First-principles data

We ran r²SCAN on Bi$_3$Al$_3$Pd (space group I4mm) (remark: doubtful) and found that its N(E) within ~0.2 eV of E$_F$ is 0.498 states/eV per atom. We ran PBEsol on Y$_4$CGe$_2$ (space group I4/mmm) and found that its frequency of the lowest Γ-point optical mode (negative values denote imaginary frequencies) is 82.42 1/cm. When Sn$_4$Ir$_2$Mn (space group R-3m) is calculated with HSE06 (remark: not the ground state; doubtful: it relaxed to a cell whose proportions differ from the given one's by over 8%), the N(E) within ~0.2 eV of E$_F$ is 0.214 states/eV per atom, the spin polarization around the Fermi energy is -26.89 % and the largest local magnetic moment (spin contribution) is 4.359 Bohr magnetons. When Cu$_{11}$Ir (space group P-62m) is calculated with SevenNet-l3i5 (machine-learned potential), the elastic stiffness coefficient c$_{44}$ is 39.53 GPa, the VRH Poisson's ratio is 0.381, the v$_L$ (polycrystal) is 4.701 km/s, the v$_t$ (polycrystal) is 2.062 km/s and the elastic-constant Debye temperature T$_D$ is 301.2 K. We ran EAM (force field) on Al2W5 (space group R-3m) and found that its bulk elastic modulus is 227 GPa. When ordered In$_{0.625}$Ga$_{0.375}$P (space group C2/m) is calculated with MACE-MPA-0 (machine-learned potential), the bulk elastic modulus is 88 GPa. We ran PBEsol on TiAgCu2 (space group Pmm2) and found that its formation enthalpy is 0.09 eV per atom. We ran r²SCAN on KClF$_6$ (space group R-3m) (ε$_{biax}$ = +1.6% in the (11-20) plane) and found that its calculated lowest direct bandgap is 3.384 eV. We ran PET-OMat-S (machine-learned potential) on Y2Pt6Al (space group C2/m) (+1.5% biaxial strain in the (001) plane) and found that its strain energy is 6.231 meV/atom and its ⟨σ$_∥$⟩ (tension positive) is 3.541 GPa. We ran PBEsol on Al$_2$Ga$_5$P$_3$Sb$_4$ (space group R3m) (ε$_{biax}$ = +1% in the (0001) plane) and found that its strain energy is 1.932 meV/atom and its ⟨σ$_∥$⟩ (tension positive) is 1.312 GPa. When 1T-niobium(IV) selenide (space group P-3m1) (uniaxially strained by +1.2% along [11-20]) is calculated with N12-SX, the calculated bandgap is 0.00 eV. Experimentally, unstrained NbSe2 (P63/mmc) has a band gap of 0 eV (a metal, no gap). We ran HISS on In$_3$Pu (space group P4/mmm) (remark: not the ground state) and found that its net spin moment is 0.00 μB per atom.